Simulation summary

| Formula | Symmetry | Case | Theory | min. optical phonon freq. at Γ (imag. as negative) [cm-1] |
|---|---|---|---|---|
| TiMn2Ga | Fm-3m, cubic | on the lattice of WMn2Ga | MACE-MPA-0 (machine-learned potential) | 216.5 |